Computed values

According to DFT (r2SCAN), a single oxygen impurity atom in YTaN2 (space group Pnma) has a heat of solution of O on N's site of -4.30 eV, a heat of solution of O on N's site at saturation of 1.09 eV and a change of volume by one atom of O on N's site of -0.9 Å³.